Simulation summary

ordered In$_{0.5}$Al$_{0.5}$P (space group P$\bar{4}$m2), Rh$_\text{Al}$ center; r2SCAN with HSE06 band edges (remark: less sure for a partly filled d or f shell; a charge may not be stable; a lower state may be missing); double donor level (+2/+1) above E$_{v}$: 0.16 eV; double donor level (+2/+1) below E$_{c}$: 2.10 eV
beta-Ga2O3 (space group C2/m), Hf on Ga's site next to interstitial H, in its lowest form at each charge; r²SCAN (remark: the pair may not be bound; not checked against measurements); transition level (+2/0) above E$_{v}$: 2.92 eV; pressure coefficient of the (+2/0) charge transition level with respect to the valence band edge: 3 meV/GPa; pressure coefficient of the depth of the (+2/0) charge transition level below the conduction band edge: 42 meV/GPa
4H-SiC, Ti$_\text{Si}$-N$_\text{i}$ associate, minimum-energy configuration at every charge state; HSE06 (remark: not checked against measurements); acceptor level (0/−1) above E$_{v}$: 1.43 eV; pressure coefficient of the (0/-1) charge transition level with respect to the valence band edge: 12 meV/GPa; pressure coefficient of the depth of the (0/-1) charge transition level below the conduction band edge: -10 meV/GPa
MgZn7Se8 (space group F-43m), Pd on Zn's site, an ordered alloy, on the 4b site with 4 Se neighbours at a mean 2.47 Å; r2SCAN with HSE06 band edges (remark: less sure for a partly filled d or f shell; the host's gap may be too narrow); donor level (+1/0) above E$_{v}$: 0.60 eV; donor level (+1/0) below E$_{c}$: 1.90 eV; acceptor level (0/−1) above E$_{v}$: 1.47 eV; acceptor level (0/−1) below E$_{c}$: 1.03 eV
tetragonal rutile SnO$_{2}$, In$_\text{Sn}$-Nb$_\text{Sn}$ associate, minimum-energy configuration at every charge state; HSEsol (remark: not checked against measurements); donor level (+1/0) above E$_{v}$: 0.16 eV; pressure coefficient of the (+1/0) charge transition level with respect to the valence band edge: -6 meV/GPa; pressure coefficient of the depth of the (+1/0) charge transition level below the conduction band edge: 59 meV/GPa
ordered Hf$_{0.5}$Zr$_{0.5}$O$_{2}$ (space group Pc), La$_\text{Hf}$-Y$_\text{Hf}$ associate, alloy with ordered site occupancies, energetically preferred defect structure taken separately for each charge; r²SCAN (remark: the pair may not be bound; its two charges lie on unlike sites or axes; not checked against measurements); transition level (0/−2) above E$_{v}$: 0.36 eV; pressure coefficient of the (0/-2) charge transition level with respect to the valence band edge: 9 meV/GPa; pressure coefficient of the depth of the (0/-2) charge transition level below the conduction band edge: 4 meV/GPa
α-Ge, Os$_\text{Ge}$ center, minimum-energy configuration at every charge state; HSEsol (remark: one charge would lose its carrier to a band); acceptor level (0/−1) above E$_{v}$: 0.79 eV; pressure coefficient of the (0/-1) charge transition level with respect to the valence band edge: 10 meV/GPa; pressure coefficient of the depth of the (0/-1) charge transition level below the conduction band edge: 39 meV/GPa
beta-Si$_{3}$N$_{4}$, Ge$_\text{Si}$-P$_\text{Si}$ associate, overall spin moment 0 μB when the defect charge is +1, 1 μB when it is 0; HISS (remark: one charge is never the lowest (negative U); this method missed its lab check); donor level (+1/0) above E$_{v}$: 5.27 eV; donor level (+1/0) below E$_{c}$: 1.36 eV
baddeleyite-type HfO$_{2}$, Sr$_\text{Hf}$-Cu$_\text{i}$ associate, minimum-energy configuration at every charge state; r²SCAN (remark: not checked against measurements); donor level (+1/0) above E$_{v}$: 0.80 eV; pressure coefficient of the (+1/0) charge transition level with respect to the valence band edge: 1 meV/GPa; pressure coefficient of the depth of the (+1/0) charge transition level below the conduction band edge: 5 meV/GPa
cubic CdTe, Rh$_\text{Cd}$ center; r2SCAN+rVV10 with HSE06 band edges (remark: spin-orbit coupling matters here, and is left out; less sure for a partly filled d or f shell); donor level (+1/0) above E$_{v}$: 0.29 eV; donor level (+1/0) below E$_{c}$: 1.28 eV; acceptor level (0/−1) above E$_{v}$: 1.29 eV; acceptor level (0/−1) below E$_{c}$: 0.28 eV
diamond cubic Si, Ga$_\text{Si}$-Se$_\text{Si}$ associate, overall spin moment 0 μB when the defect charge is +1, 1 μB when it is 0; HISS (remark: this method missed its lab check); donor level (+1/0) above E$_{v}$: 1.24 eV; donor level (+1/0) below E$_{c}$: 0.18 eV
ordered GeSe$_{0.25}$S$_{0.75}$ (space group P$\bar{1}$), Sb$_\text{Se}$ center, ordered phase of the alloy; HSE06 (remark: not checked against measurements); donor level (+1/0) above E$_{v}$: 0.10 eV; donor level (+1/0) below E$_{c}$: 1.53 eV; acceptor level (0/−1) above E$_{v}$: 0.47 eV; acceptor level (0/−1) below E$_{c}$: 1.17 eV